Calculated properties

crystal, system, functional, E_vac − E_CBM [eV], lab value
gallium antimonide (110), 11.0 Å slab, PBE+D3(BJ), 4.07, "electron affinity 4.06 eV (single crystal, (110) face, photoelectric threshold minus gap)"